First-principles data

Task: estimate the HSE06 on r²SCAN geometries result for an O atom (bonded to 2 In and 1 Ga; to 3 In and 1 Ga without the defect; 3.23 Å from the defect) at an O vacancy holding two H (charge +2; as one H on metal and a hydroxyl; the missing O was bonded to 2 Ga and 1 Zn; nearest metals Ga at 1.8 Å, Ga at 1.9 Å, Zn at 2.5 Å, Zn at 3.9 Å and Ga at 3.9 Å) in amorphous InGaZnO4 (remark: such values missed their lab check; a learned potential made the glass).
Answer: quadrupole coupling C_Q of ¹⁷O 4.90 MHz